Calculated properties

HISS run on BaCaSn, (001) film, about 10 Å thick, with Sr for the outermost Ba finished: EA = 2.2 eV
HISS run on SnVS4 (P2/c), freestanding sheet, 2 layers (remark: doubtful: this k-mesh is coarse for a metal) finished: EA = 5.9 eV
DFT (PBEsol) run on HfAg2BaSe4 (I222), (010) surface, 11.4 Å film finished: EA = 4.2 eV
r2SCAN meta-GGA run on Bi2MgSr2 (Cmc21), (110) surface, 14.1 Å film finished: EA = 2.3 eV
revTPSS run on SbSe2 (C2/m), sheet, 1 layer finished: EA = 3.9 eV
BLYP run on hexagonal LaH3O3, (0001) surface, 5.7 Å film finished: EA = 0.9 eV
v2-sregTM run on Sr6S5Se (C2/m), (010) surface, 6.4 Å film finished: EA = 2.4 eV
HSE06 hybrid DFT run on LaMoO4 (C2/c), (010) surface, 11.4 Å film finished: EA = 2.9 eV
DFT-LDA run on Hg2Cd2MgTe5 (R3m), (11-20) surface, 6.9 Å film finished: EA = 3.9 eV
DFT (PBEsol) run on ScLuS2Br2, Te-on-Br substitution (TeBr) (next to 2 Lu) in a sheet, 1 in 12 (remark: doubtful) finished: EA = 5.9 eV
r²SCAN+D3(BJ)-ATM run on MgLa2PtO6 (P21/c), (010) surface, 11.3 Å film finished: EA = 4.5 eV
HSE06+D3 run on InGeTe3 (R-3), freestanding sheet, 2 layers finished: EA = 4.2 eV
r2SCAN meta-GGA run on scandium orthotantalate (P2/m), freestanding sheet, 2 layers finished: EA = 4.3 eV
r²SCAN+rVV10 run on orthorhombic calcium metastannate, (100) surface, 11.4 Å film finished: EA = 4.4 eV
HSE06 hybrid DFT run on Al4InAs3Sb2 (C2), (100) surface, 4.7 Å film finished: EA = 4.6 eV
HSE06+D3 run on YAsS4 (P-1), freestanding sheet, 1 layer finished: EA = 4.6 eV
HSE06 hybrid DFT run on Pb4GeSe5 (I4), (100) surface, 9.5 Å film finished: EA = 3.2 eV
TASK run on Pb2SnS3 (Imm2), (100) surface, 8.3 Å film finished: EA = 2.6 eV
r²SCAN+D3(BJ) run on C3NH5Br (P-1), sheet, 2 layers finished: EA = 2.9 eV
DFT-LDA run on plumbic oxide (C2/m), (001) surface, 8.4 Å film finished: EA = 7.5 eV
EV93 run on Sr6SeTe5 (C2/m), (010) surface, 6.9 Å film finished: EA = 2.4 eV
HISS run on Sc2Ge2Se5 (Cm), (010) surface, 10.9 Å film finished: EA = 3.2 eV
r2SCAN meta-GGA run on SnAgBaNaSe4 (I-4), (100) surface, 11.1 Å film finished: EA = 4.0 eV
MGGAC run on delafossite ScAgO2 (R-3m), (11-20) surface, 9.6 Å film finished: EA = 2.4 eV